Calculated properties

clean m-HfO2(001), C atom (bonded to 3 H and Si; one of 3 alike) of intact adsorbed SiMe3(NMe2), θ = 0.95 nm⁻² by r²SCAN+rVV10 (remark: the surface is metastable, as it has a lower form; a bond of the surface opens) -> d_min(C–H) 1.09 Å, largest bond length d(C–H) 1.10 Å, internuclear distance of the carbon-silicon bond 1.87 Å, vertical distance above the highest heavy atom of the adsorbate-free surface 2.3 Å